Calculations on Sc₄PdAg₂Ga in R3̄m, no. 166 with DFT (r2SCAN) yield a number of electrons in occupied 3d states per Sc atom of 1.8, an occupied Sc 3d band centre relative to E_F of -1.96 eV, a number of electrons in occupied 4d states per Pd atom of 9.3, an occupied Pd 4d band centre relative to E_F of -3.53 eV, a number of electrons in occupied 4d states per Ag atom of 9.7 and an occupied Ag 4d band centre relative to E_F of -5.53 eV. With DFT (r2SCAN), we obtain for Ac2PuN4 in I4/mmm a number of electrons in occupied 6d states per Ac atom of 1.2, an occupied Ac 6d band centre relative to E_F of -3.01 eV, a number of electrons in occupied 5f states per Ac atom of 0.4, an occupied Ac 5f band centre relative to E_F of -2.65 eV, a number of electrons in occupied 6d states per Pu atom of 1.7 and an occupied Pu 6d band centre relative to E_F of -3.94 eV.